Computed values

At the PBE level, the (001) surface of Ni (nickel) (6.9 Å slab) (remark: doubtful: it includes the strain energy of another functional's geometry) shows a surface energy γ of 2.25 J/m2. In the lab, Ni (Fm-3m) shows a mean surface energy of 1.94 J/m² (at melting point, in vacuum, zero creep).